r²SCAN predicts that NaHoGeO4 (space group Pnma) (at 300 K) has a lattice thermal conductivity of 4.7 W/(m·K), a lattice contribution to thermal conductivity in the isotopically pure limit of 4.7 W/(m·K), a lattice thermal conductivity at a grain size of 100 nm of 3.1 W/(m·K), a lattice thermal diffusivity of 2.0 mm²/s, a ρc_v of 2.36 MJ/(m³ K) and an anharmonic phonon line width in % of frequency (heat-capacity-weighted average) of 2.0.
r²SCAN predicts that orthorhombic BiSc2IrO8 (space group Cmmm) (at a temperature of 600 K) has a lattice thermal conductivity of 8.5 W/(m·K), a lattice contribution to thermal conductivity in the isotopically pure limit of 8.5 W/(m·K), a lattice thermal conductivity at a grain size of 100 nm of 5.9 W/(m·K), a lattice thermal diffusivity of 2.7 mm²/s, a ρc_v of 3.14 MJ/(m³ K) and an anharmonic phonon line width in % of frequency (heat-capacity-weighted average) of 2.8.
r²SCAN gives tetragonal BiAl2S4 (space group P4/nnc) (at a temperature of 300 K) a κL along a of 4.0 W/(m·K), a lattice thermal conductivity κl in the b direction of 4.0 W/(m·K) and a lattice thermal conductivity along the c axis of 8.3 W/(m·K).
r2SCAN+U predicts that Mn3Cr2Si3O12 garnet (at a temperature of 600 K) has a lattice thermal conductivity of 2.3 W/(m·K), a lattice contribution to thermal conductivity in the isotopically pure limit of 2.4 W/(m·K), a lattice thermal conductivity at a grain size of 100 nm of 2.2 W/(m·K), a lattice thermal diffusivity of 0.64 mm²/s, a ρc_v of 3.61 MJ/(m³ K) and an anharmonic phonon line width in % of frequency (heat-capacity-weighted average) of 5.3.